Computed values

Compound & Space group & Method & Result \\
\hline
Sc$_4$Zr$_3$O$_{12}$ (scandium zirconate) & P-1 & Boltzmann equation in r²SCAN & fraction of the phonon thermal conductivity carried by interband tunneling at 300 K (r2SCAN BTE) 19.56 %; max-to-min anisotropy ratio of the phonon thermal conductivity at 300 K from r²SCAN BTE calculations 1.30; worst-direction phonon thermal conductivity k$_{ph}$ at 300 K (Boltzmann transport, r2SCAN) 3.59 W/m·K; mean relative phonon linewidth at 300 K (BTE, r2SCAN) 3.45 %; average κ$_L$ at 300 K (BTE, r2SCAN) 4.02 W/m·K; r²SCAN κ$_l$,avg at T = 300 K and grain size d = 20 nm 2.27 W/m·K \\
LiBC (lithium borocarbide) & P6$_3$/mmc & Boltzmann equation in r²SCAN & fraction of the phonon thermal conductivity carried by interband tunneling at 300 K (r2SCAN BTE) 0.39 %; max-to-min anisotropy ratio of the phonon thermal conductivity at 300 K from r²SCAN BTE calculations 4.76; worst-direction phonon thermal conductivity k$_{ph}$ at 300 K (Boltzmann transport, r2SCAN) 27.12 W/m·K; mean relative phonon linewidth at 300 K (BTE, r2SCAN) 0.70 %; average κ$_L$ at 300 K (BTE, r2SCAN) 95.16 W/m·K; r²SCAN κ$_l$,avg at T = 300 K and grain size d = 20 nm 28.3 W/m·K \\
MgGaF$_5$ & C222$_1$ & Boltzmann equation in r²SCAN & fraction of the phonon thermal conductivity carried by interband tunneling at 300 K (r2SCAN BTE) 8.05 %; max-to-min anisotropy ratio of the phonon thermal conductivity at 300 K from r²SCAN BTE calculations 1.32; worst-direction phonon thermal conductivity k$_{ph}$ at 300 K (Boltzmann transport, r2SCAN) 5.26 W/m·K; mean relative phonon linewidth at 300 K (BTE, r2SCAN) 2.00 %; isotropic average of the lattice thermal conductivity at 300 K at the r2SCAN level 5.95 W/m·K \\
MgZn$_3$Te$_4$ & P-43m & Boltzmann equation in r²SCAN+rVV10 & fraction of the phonon thermal conductivity carried by interband tunneling at 300 K (r2SCAN BTE) 1.00 %; max-to-min anisotropy ratio of the phonon thermal conductivity at 300 K from r²SCAN BTE calculations 1.00; worst-direction phonon thermal conductivity k$_{ph}$ at 300 K (Boltzmann transport, r2SCAN) 12.28 W/m·K; mean relative phonon linewidth at 300 K (BTE, r2SCAN) 1.00 %; average lattice thermal conductivity at 300 K (r2SCAN+rVV10) 12.28 W/m·K \\